Simulation summary

At the DFT-LDA level, trigonal Zn2MnI6 (space group P-31m, #162) shows a mean electron mass of 0.83 electron masses.
At the r2SCAN meta-GGA level, Ba3SiO (space group Imma) (remark: doubtful: the gap is so narrow that the bands may be inverted) shows a mean electron mass of 0.19 electron masses.
According to r2SCAN meta-GGA, monoclinic Ag3TlBi2O6 (space group C2/m, #12) has a mean electron mass of 0.75 electron masses.
At the r2SCAN meta-GGA level, rhombohedral LaGaIn2O6 (space group R-3, #148) shows a mean electron mass of 0.37 electron masses.
According to r2SCAN meta-GGA, ZnSiN2 (space group R-3m) has a mean electron mass of 0.42 electron masses.
At the DFT (PBEsol) level, monoclinic Sc3In2AlN6 (space group P2/m, #10) (remark: doubtful) shows a mean electron mass of 0.28 electron masses.
At the optB88-vdW level, monoclinic Sr2YSbO6 (space group C2/m, #12) shows a mean electron mass of 0.56 electron masses.
According to HISS, monoclinic Pb5Se4Te (space group C2/m, #12) (remark: doubtful) has a mean electron mass of 0.15 electron masses.
According to r2SCAN meta-GGA, monoclinic AgCuCdGeSe2S2 (space group C2, #5) has a mean electron mass of 0.09 electron masses.
According to r²SCAN+D3(BJ), rhombohedral LiAl2BiO6 (space group R3, #146) has a mean electron mass of 0.42 electron masses.
At the DFT (PBEsol) level, tetragonal YGaAl2N4 (space group P-42m, #111) (on the lattice of InGaAl2N4) shows a mean electron mass of 0.25 electron masses.
At the DFT (PBEsol) level, monoclinic Ca3ZnO4 (space group Pm, #6) shows a mean electron mass of 0.37 electron masses.
According to MS2, monoclinic Ba6Se3Te2S (space group C2/m, #12) (remark: doubtful) has a mean electron mass of 0.42 electron masses.
According to HISS, monoclinic ZnCdSn3O8 (space group Cm, #8) has a mean electron mass of 0.30 electron masses.
At the r²SCAN+SOC level, tetragonal HfZrSn2S8 (space group I-4m2, #119) (remark: doubtful) shows a mean electron mass of 0.18 electron masses.
At the HSE06 hybrid DFT level, trigonal AgCaScF6 (space group P3, #143) shows a mean electron mass of 0.70 electron masses.
At the HSE06 hybrid DFT level, GdSeF (space group P4/nmm) shows a mean electron mass of 0.36 electron masses.
At the DFT (PBEsol) level, LiYSe2 (space group P3m1) shows a mean electron mass of 0.73 electron masses.
At the DFT (PBEsol) level, PbZn3TeSe2S (space group Pm) shows a mean electron mass of 0.30 electron masses.
According to r2SCAN meta-GGA, trigonal Pb5ZnSe2Te4 (space group P3m1, #156) has a mean electron mass of 0.50 electron masses.
According to r²SCAN+D3(BJ), tetragonal CsLiGa2S4 (space group I-4, #82) has a mean electron mass of 0.37 electron masses.
At the HSE06 hybrid DFT level, orthorhombic Cu2ZnSnS2Te2 (space group Fmm2, #42) shows a mean electron mass of 0.12 electron masses.
According to vdW-DF3-opt2, monoclinic Sn3Se4TeS (space group Cm, #8) (remark: doubtful: the gap is so narrow that the bands may be inverted) has a mean electron mass of 0.25 electron masses.
At the r2SCAN meta-GGA level, tetragonal Ca5Bi2O2 (space group P4/mmm, #123) shows a mean electron mass of 0.21 electron masses.